- a C vacancy near the interface of SiO2 on the polar faces of 4H-SiC (model 3), 3.2 Å into the 4H-SiC from interface 2, the C face, (000-1), of 4H-SiC against SiO2, at a site bonded to 4 Si: DFT (r2SCAN) (remark: one site in one model; shallow levels aren't counted; a nearby site is lower; a lower state of another sort isn't counted; includes a wider rearrangement of the stack; the carrier is trapped on other atoms nearby; involves a charge that breaks a bond of the interface's own) q(EF = E_VBM), 4H-SiC 2 e, stable charge state at the CBM of 4H-SiC -2 e